Within hybrid DFT (HSE06), the complex formed by a substitutional C atom and a substitutional In atom in Si (charge 0, spin 1/2, about Cs symmetry, nucleus: Si with 4 Si at 2.36 Å, 3.78 Å from the atom with the most spin, mean of 2 alike, the higher in isotropic coupling's size of 2 such) (remark: the cell is far too small for this state) is found to have a net spin within the atom's Voronoi cell of 0.025 electrons, a spin-up minus spin-down s occupation in the atom's PAW sphere of 0.001 electrons, a net p-electron spin within the atom's projector augmented-wave sphere of 0.011 electrons and a Nd↑ − Nd↓ in the atom's PAW sphere of 0.001 electrons.

an antiparallel bilayer of Bi2Se3 sliding from AbCaB CbAcB to AbCaB AcBaC stacking (site letters run upward through the stack, cations lowercase and anions uppercase) was studied in rev-vdW-DF2 (remark: not checked against measurements; sensitive to the choice of valence shells), where its energy per unit area required to separate the layers equals 19.14 meV Å⁻², its potential energy barrier for sliding one layer over the other equals 29.07 meV per unit cell, its E_barrier/A for interlayer sliding equals 1.958 meV Å⁻² and its peak interlayer shear stress τ_max equals 419 MPa.

An O atom (bonded to 1 In and 3 Zn; 3.59 Å from the defect) at interstitial H (charge +1; as a hydroxyl; nearest metals In at 2.4 Å, Zn at 2.5 Å, In at 2.6 Å, In at 2.7 Å and In at 3.0 Å) in amorphous In-Ga-Zn oxide (In:Ga:Zn = 5:1:6) was studied in DFT (r2SCAN) (remark: such values missed their lab check; a learned potential made the glass), where its C_Q(¹⁷O) equals -2.69 MHz and its quadrupolar asymmetry parameter ηQ equals 0.21.

Within DFT (r2SCAN), an O atom (bonded to 1 In and 3 Zn at 1.97 to 2.18 Å) (the lower in coupling of 2 such) in a-InZnO (In:Zn = 1:5) (melt-quench model no. 3, without defects) (remark: such values missed their lab check; a learned potential made the glass) is found to have a C_Q(¹⁷O) of 1.59 MHz and a quadrupolar asymmetry parameter ηQ of 0.21.

Within hybrid DFT (HSE06), the complex formed by a P-on-C substitution and a vanadium-on-Si substitution in 4H-SiC (4H polytype, charge +1, spin 1/2, on the quasi-cubic site of C and the quasi-cubic site of Si, about Cs symmetry, nucleus: C with 3 Si at 1.86 Å and 1 V at 1.96 Å, 1.96 Å from the atom with the most spin, mean of 2 alike) is found to have a principal ¹³C hyperfine coupling constant of smallest magnitude of -8.52 MHz, an intermediate-magnitude principal value of the ¹³C hyperfine tensor of -16.7 MHz, a largest-magnitude principal component of the carbon-13 HFC tensor of -17.5 MHz and a core-polarization contribution to the ¹³C isotropic hyperfine coupling constant of 0.82 MHz.

Within HSE06 on r2SCAN geometries, a Ga atom (bonded to 6 O at 1.91 to 2.17 Å) in amorphous In-Ga oxide (In:Ga = 1:2) (defect-free, quenched sample 4) (remark: such values missed their lab check; a learned potential made the glass) is found to have a ⁷¹Ga C_Q of -6.3 MHz.

An In atom (bonded to 5 O at 2.02 to 2.28 Å) in a-InGaO (In:Ga = 2:1) (melt-quench model no. 6, without defects) was studied in DFT (r2SCAN) (remark: such values missed their lab check, which had only other elements; a learned potential made the glass), where its QCC C_Q for In-115 equals -108 MHz and its quadrupolar asymmetry parameter ηQ equals 0.65.

Be on Al's site next to a vacancy of N in wurtzite AlN (space group P63mc) (net spin 1 μB at charge +1 and 0 μB at charge 0) was studied in HISS + one-dimensional multiphonon theory with HSE06 coupling (remark: such values missed their lab check badly, and real capture can be far faster), where its σp (direct multiphonon, 300 K, q = 0) equals 9.6e-19 cm².

Vacancy-mediated migration of Ni in AlTa2C (space group P63/mmc) (replacing aluminum, with an aluminum-site vacancy as its partner) was studied in PBEsol on r2SCAN geometries (remark: the same calculation in r2SCAN missed its lab check; a lower path may be missing), where its activation energy for diffusion with a frozen-in vacancy concentration equals 0.81 eV.

Within rev-vdW-DF2, the band of the rock of CH3 bonded to Si (mixed with the antisymmetric Si-C stretch of CH3 bonded to Si; the 3rd highest in wavenumber of 3 such; 2 modes per cell) at the reacting site before the step O-SiMe3* + ZrCl4 → O-ZrCl3* + SiMe3Cl (earlier: SiMe3(NMe2) binds at O-H and loses NMe2 as HNMe2) on low-cristobalite SiO2(101) (single-silanol coverage: 4.9 nm⁻²) (cell area 1.6 nm²) (remark: such values missed their lab check in r2SCAN+rVV10; less sure, as it couples to atoms that were held) is found to have an intensity-weighted harmonic frequency ΣI_iω_i/ΣI_i of 659 cm⁻¹.

Within ωB97M-V with measured sublimation enthalpies, the reaction PtF6(g) + 3 HCOOH(g) → Pt(s) + 3 CO2(g) + 6 HF(g) (remark: this method missed its lab check) is found to have a reaction enthalpy at 298 K of -11.50 eV.

Within transition-state theory with Eckart tunneling on ωB97M-V//ωB97X-D3(BJ), the gas-phase oxidative addition Ir(acac)(cod) + SiH2Cl2 → IrH(SiHCl2)(acac)(cod) (acac: acetylacetonate, cod: 1,5-cyclooctadiene) (remark: this method missed its lab check on rates; overstated, as the saddle lies below the reactants; may be far slower at low pressure) is found to have a log₁₀[k∞(100 °C)/(cm³ molec⁻¹ s⁻¹)] of -16.5, a log₁₀[k∞(200 °C)/(cm³ molec⁻¹ s⁻¹)] of -16.4, a log₁₀[k∞(300 °C)/(cm³ molec⁻¹ s⁻¹)] of -16.3 and a log₁₀[k∞(400 °C)/(cm³ molec⁻¹ s⁻¹)] of -16.2.

Within hybrid DFT (HSE06), In on Hf's site next to Si on Hf's site in monoclinic HfO2 (space group P21/c) (charge 0, spin 1/2, about C1 symmetry) (remark: a lower, rearranged state exists) is found to have an integrated spin density summed over all Hf sites of -0.02 electrons, an integrated spin density summed over all In sites of 0.00 electrons, an integrated spin density summed over all O sites of 1.02 electrons and an integrated spin density summed over all Si sites of 0.00 electrons.

Ta(CH3)3Cl2 adsorbed on Si-terminated TaSi2(10-12) precovered with 6.5 I per nm² (1.53 nm² cell) was studied in rev-vdW-DF2 (remark: the surface itself rearranges; an adsorbed state may be short-lived; the search may have missed a lower arrangement of the layer), where its largest Ta-C bond length inside the adsorbate equals 2.15 Å and its largest Ta-Cl bond length inside the adsorbate equals 2.33 Å.

The reaction Si-O + HCl → Si-Cl + H-O of one molecule with one Si-O bond in a-Zn2SiO4 (at one 1.66 Å bond picked for a low transition state and for a low product, with the attacked Si bonded to 4 O, and the leaving O to 1 Si and 2 Zn at angles of 125° and 130° to the bond) was studied in PBE0-D3(BJ) on r2SCAN+rVV10 geometries (remark: a learned potential made the glass; the molecule splits at another bond first), where its calculated supercell band gap at Γ in the product state equals 4.77 eV.

Within DFT (LDA), the tetragonal polymorph of ZrO2 (P42/nmc) with 9.38% of its cation sites taken by La and 9.38% by V (stress-free, Zr26La3V3O64 SQS supercell, one configuration) (remark: the same calculation in r2SCAN+rVV10 missed its lab check; the tetragonal cell is distorted, and is tetragonal only on average) is found to have an average clamped static dielectric constant of 33.6, a lowest principal low-frequency permittivity at constant strain, electronic plus ionic of 26.0, a second-largest principal static permittivity at constant strain of 33.8 and a highest principal static k value at fixed strain of 41.1.